Simulation summary

Al in Fm-3m, Ta-O pair (Ta on Al's site and interstitial O), 108-site supercell | r²SCAN (remark: not checked against measurements; the interaction reaches far, so further shells and periodic images may matter; only an order of magnitude, with no vibrational entropy) | common logarithm of the equilibrium pair formation constant at 100 °C (pairs over the product of unbound solutes, each normalised per host atom, at infinite dilution): 2.2 | common logarithm of the equilibrium pair formation constant at 400 °C (pairs over the product of unbound solutes, each normalised per host atom, at infinite dilution): 1.7